DFT results

crystal & system & method & remark & silicon 2p3/2 ionisation energy referred to the adsorbate-free surface's vacuum level after calibration against a single measured line [eV] & Si 2p3/2 binding energy shift relative to the substrate peak [eV] \\
\hline
pristine p(2×2)-reconstructed Si(100) with buckled dimers & surface Si atom (bonded to 3 Si, and to Ti of the adsorbate; 0.1 Å below the adsorbate-free surface's top heavy atom; one of 2 alike) beside reacted TiBr4 (split into Br3Ti (on Si) and Br (on Si)), coverage 0.85 per nm² & PBEsol ΔSCF on r2SCAN+rVV10 geometries & its lab check passed, but had no case like this; other products may be lower & 104.18 & -0.16 \\
amorphous SiO2 with 4.1 Si-CH3 per nm² & surface Si atom (bonded to 2 O and C, and to O of the adsorbate; 1.8 Å below the adsorbate-free surface's top heavy atom) beside reacted MeCHO (turned into C3H7O (with CH3 from the slab, on Si)), coverage 0.69 per nm² & HSE06 ΔSCF on r2SCAN+rVV10 geometries & its lab check passed, but had no case like this; one small patch, and a learned potential made the glass; other products may be lower & 107.03 & -1.08 \\